{"formula": "Pb₂GaNbO₆", "sg": "#123", "xc": "DFT-PBEsol", "formation energy [eV per atom]": -1.93}
{"formula": "molybdenum phosphide (MoP)", "sg": "#194", "case": "started as NiAs type", "xc": "revTPSS", "remark": "doubtful: it includes the strain energy of another functional's geometry", "formation energy [eV per atom]": -0.64}
{"formula": "TaWO4", "sg": "Pmn21", "xc": "DFT-PBE", "formation energy [eV per atom]": -2.20}
{"formula": "Li₄AsH", "sg": "#88", "xc": "DFT-PBE", "formation energy [eV per atom]": -0.54}
{"formula": "Be₃Cd₂Zn₂Se₇", "sg": "#160", "xc": "MACE-MPA-0+D3(BJ) (machine-learned potential)", "formation energy [eV per atom]": -0.60}
{"formula": "Re3Fe3Pt2", "sg": "Amm2", "xc": "DFT-PBEsol", "formation energy [eV per atom]": -0.09}
{"formula": "Hf2ZrSiO8", "sg": "I-4m2", "xc": "SevenNet-0 (machine-learned potential)", "formation energy [eV per atom]": -3.16}
{"formula": "HfWN₂", "sg": "#187", "xc": "DFT-r2SCAN", "formation energy [eV per atom]": -0.88}
{"formula": "rock salt zirconium nitride", "sg": "#225", "xc": "DFT-PBE", "formation energy [eV per atom]": -1.74, "experiment": "formation enthalpy -87 kcal/mol (298 K)"}
{"formula": "SbAl₃P₃As", "sg": "#25", "xc": "DFT (LDA)", "remark": "doubtful: it includes the strain energy of another functional's geometry", "formation energy [eV per atom]": -0.20}
{"formula": "AlNbC2", "sg": "P-6", "xc": "PET-OMat-S (machine-learned potential)", "formation energy [eV per atom]": 0.46}
{"formula": "magnesium silicon nitride (MgSiN₂)", "sg": "#160", "xc": "PBE+D4", "formation energy [eV per atom]": -0.92}
{"formula": "In₄TeSe₂S", "sg": "#156", "xc": "PBE+D3(BJ)", "formation energy [eV per atom]": -0.43}
{"formula": "InGaAsP", "sg": "Cm", "xc": "vdW-DF-C09", "formation energy [eV per atom]": -0.23}
{"formula": "LiGaO2", "sg": "Fd-3m", "xc": "MS2", "remark": "doubtful: it includes the strain energy of another functional's geometry", "formation energy [eV per atom]": -2.13}
{"formula": "PtCo₃V₂Si₂", "sg": "#6", "xc": "DFT-r2SCAN", "formation energy [eV per atom]": -0.24}